Simulation summary

We ran PBEsol on a Rh3CuGa4(100) slab (I4/mmm) (6.0 Å thick film) and found that its surface energy is 1.50 J/m2.
We ran PBEsol on a discandium trisulfide(100) slab (Fddd) (3.7 Å thick film) and found that its electron affinity is 4.30 eV.